DFT results

We ran r²SCAN+rVV10 on one Ru atom on free-standing monolayer 1H-WSe2 with O in place of one Se of the upper face (at its deepest site) (remark: a lower state that displaces an atom of the sheet isn't counted) and found that its nearest-neighbour Ru–Se distance is 2.40 Å.